formula	space group	system	functional	remark	result
homogeneous gas-phase protolytic reaction between Co(CH2CHCH2)(CO)3 and HCOOH producing Co(HCOO)(CO)3 and CH3CHCH2	-	-	ωB97X-D3(BJ)	-	ΔS_rxn at 298 K and 1 bar 64.6 J/(mol K); ΔZPVE from reactants to products -13.5 kJ/mol
bare Pt(111) slab	-	reaction Ru(tmm)(CO)3 → Ru(tmm)(CO)2* + CO* (Ru(tmm)(CO)3 = tricarbonyl(trimethylenemethane)ruthenium) at a full inhibitor layer of (dimethylamino)trimethylsilane (bound by SiMe3(NMe2) → SiC5H14N* + ½ H2; 1.8 per nm²), less one molecule per cell,, surface cell area 1.67 nm², p = 10 Pa	transition-state theory on rev-vdW-DF2//r2SCAN+rVV10	not checked against measurements; with estimated vibrations	activation energy of the reaction from the adsorbed state, from the local Arrhenius slope at 250 °C 0.34 eV; log10 of the surface reaction rate constant relative to the adsorbed state, k in s⁻¹, T = 250 °C 9.8; log10(k_−1/s⁻¹) for the reverse step at 250 °C 8.9; log10 of the site-normalised forward rate (s⁻¹) at 250 °C, reverse step neglected 4.2
ScCl* on ScSi(010) (Sc/Si termination, cell with c < a < b)	-	-	RPBE//rev-vdW-DF2	the same calculation in rev-vdW-DF2 missed its lab check; the program warned about an electronic state	formation energy E_f with respect to solid scandium and gaseous HCl and H2 -1.45 eV
dual cation-doped m-Hf0.5Zr0.5O2 (P21/c) with La on 3.12% and Al on 3.12% of cation sites and charge-compensating vacancies on 1.56% of O sites	-	σ = 0, single SQS configuration, Hf15Zr15LaAlO63	PBEsol	-	average clamped static dielectric constant 20.0; lowest principal low-frequency permittivity at constant strain, electronic plus ionic 16.9; middle eigenvalue of the static dielectric tensor at fixed strain 21.1; largest principal static dielectric constant at fixed strain 22.1
gaseous AlMe2(CH2SiMe3)	-	name: dimethyl(trimethylsilylmethyl)aluminium	ωB97X-D3(BJ)	-	q_Hirshfeld(Al) 0.54 e; Hirshfeld partial charge on each Me ligand -0.20 e; Hirshfeld charge on the trimethylsilylmethyl ligand -0.14 e
amorphous oxide with a metal composition of In:Ga:Zn = 1:4:1	-	O atom (bonded to 1 In and 2 Ga; 3.91 Å from the defect) at interstitial H (charge +1; as a hydroxyl; nearest metals Ga at 2.5 Å, Zn at 2.5 Å, In at 3.0 Å, Ga at 3.4 Å and In at 3.4 Å)	r2SCAN	not checked against measurements; a learned potential made the glass; without the cell's charged background, about 0.2 eV higher per unit of positive charge; with the core hole its sign may differ	initial-state chemical shift of the O 1s binding energy from its mean in the defect-free film -0.07 eV; defect-induced initial-state shift in the O 1s binding energy of the same atom 0.16 eV
Si(001)-(2×1):H surface with SB steps of the nonrebonded type, bare only at the reaction site	-	reaction GaCl3(g) → GaCl2* + Cl* (dissociative adsorption) at two neighbouring atoms of a step's edge (bare Si and bare Si), lateral cell area of 4.73 nm²	RPBE//r2SCAN+rVV10	not checked against measurements	reaction energy ΔE, separated reactants → product -1.83 eV
a free-standing (101) film of 6 cation layers cut from tetragonal (P42/nmc) HfO2	-	indexed on a 3.6 × 3.6 × 5.2 Å cell, bare, doped with 1 N for O and 1 F for O per 45 Å² cell, dopants in the outermost cation layer	one-shot HSE06 on r2SCAN+rVV10 orbitals and geometries	not checked against measurements; the doped film is only metastable	solution energy (taking up HF and NH3 and giving off H2O) 0.924 eV per N
a-SiO2 (4.1 OH/nm²)	-	reaction OH* + PhPO3H2 → C6H6O3P* + H2O (PhPO3H2 = phenylphosphonic acid), slab cell with a surface area of 1.45 nm²	HSE06-D3(BJ)//r2SCAN+rVV10	r2SCAN+rVV10 missed its lab check on barriers; one patch of a glass that a learned potential made; the slab has a lower form	activation barrier relative to the adsorbed state 0.90 eV; TS energy relative to separated reactants -0.94 eV
amorphous InGaZnO4 of low density (5.53 g/cm³)	-	H atom (neighbours Zn at 1.69 Å (which has 3 O), In at 2.21 Å (5 O); nearest O at 2.69 and 2.71 Å) at an O vacancy holding one H (charge 0; as H on metal; the missing O was bonded to 1 In, 1 Ga and 1 Zn; nearest metals Zn at 1.8 Å, In at 2.4 Å, Ga at 2.8 Å, In at 3.2 Å and Zn at 3.4 Å)	HSE06 on r2SCAN geometries	a learned potential made the glass; it may ionize in a larger cell; this form is never the stable one in HSE06	s-like net spin within the atom's PAW radius 0.006 electrons
one added water molecule (whole or as two hydroxyls) in amorphous In-Zn oxide (In:Zn = 5:1)	-	at a site beside a void where it rests at charge 0 as two hydroxyls, with O bonded to Zn at 2.01 Å, Zn at 2.06 Å, In at 2.16 Å, and O bonded to In at 2.25 Å, In at 2.27 Å, In at 2.28 Å, Fermi level at the conduction band minimum, against water vapour	HSE06 (relaxed in HSE06)	a learned potential made the glass; not checked against measurements, and a related check on crystals missed; without dispersion; one site in one model; includes a lasting rearrangement of the glass	energy required to form the defect in charge state 0 -1.30 eV
one Mo atom on free-standing monolayer 1H-MoSe2 with O in place of one Se of the upper face	-	-	RPBE on r2SCAN+rVV10 geometries	not checked against measurements; assumes that the spin changes freely	penetration barrier through the sheet from the most stable site 1.84 eV
nickel monoaluminide	Pm-3m, cubic	Pd_{Al} defect, element-rich limits at μi = μi(pure element) or where a vacancy formation energy reaches zero, other compounds neglected	r2SCAN	not checked against measurements	dissolution energy of Pd from bulk Pd (Ni-rich) -0.33 eV; dissolution energy of Pd from bulk Pd (Al-rich) 0.72 eV
parallel bilayer of HfSe2 on GaSe in AbbA AbC stacking	-	stacking notation starts at the bottom, capitals mark anions, common in-plane lattice imposed on the layers	HSE06-D3(BJ) on r2SCAN+rVV10 geometries	not checked against measurements	change in electrostatic potential from the bottom vacuum to the top vacuum -78.4 mV
(010)-oriented β-Ga2O3 with a hydroxylated surface (5.8 terminal and 5.8 bridging OH/nm² before exchange) on which fluorine has displaced 8.7 OH/nm²	-	A = 1.37 nm² per surface cell	HSE06//r2SCAN+rVV10	a rebuilt layer, which a real surface needn't reach	E_vac(modified) − E_vac(unmodified), each relative to the potential deep in the slab 1.76 eV
β-Si3N4(0001) slab terminated by 6.0 NH2 and 6.0 NH per square nanometer of surface	-	S atom (bonded to N and Si of the surface; accepting an H bond from N) of reacted atomic S (turned into H2NS (with NH2 from the slab, on Si)), surface coverage 0.67 nm⁻²	r2SCAN ΔSCF on r2SCAN+rVV10 geometries	its lab check passed, but had no case like this; other products may be lower	BE(S 2p3/2) relative to E_vac of the surface prior to adsorption (single-line experimental calibration) 166.76 eV